{"compound": "zirconium(IV) telluride (ZrTe2)", "space_group": "Cmce, no. 64", "method": "PBE+D3(BJ)", "lattice constant a [Å]": 3.892, "lattice constant b [Å]": 6.694, "lattice constant c [Å]": 13.58, "density [g/cm³]": 6.501, "mean distance to the nearest neighbour [Å]": 2.888, "shortest distance from Zr to another atom [Å]": 2.888, "measured": "ZrTe2 (P-3m1): density = 6.38 g/cm³"}
{"compound": "NiRu3Al3", "space_group": "Cm", "method": "GGA-PBEsol", "mean distance from the Ru site to its 14 nearest neighbours [Å]": 2.756}